Simulation summary

double perovskite cesium sodium scandium chloride
functional: PBEsol
average electron effective mass: 2.67 m0

B7NAs6 (I-4m2)
functional: PBEsol
remark: doubtful: the gap is so narrow that the bands may be inverted
average electron effective mass: 0.29 m0

C8H7ClO2Ru (P-1, triclinic), biaxial ε_∥ = +3%, (001) plane
functional: rVV10
average electron effective mass: 2.67 m0

Rb2ZnSnTe4 (I-42m)
functional: HSE06
average electron effective mass: 0.36 m0

C4H12CdI2N4S4 (Fdd2, orthorhombic)
functional: LDA
average electron effective mass: 2.61 m0

MgZnAl4Se8 (R3m, rhombohedral)
functional: PBEsol
average electron effective mass: 0.12 m0

TlRbK2Cl4 (P2/m, monoclinic)
functional: AM05
average electron effective mass: 0.69 m0

B-ditantalum pentoxide
functional: BEEF-vdW
remark: doubtful
average electron effective mass: 2.10 m0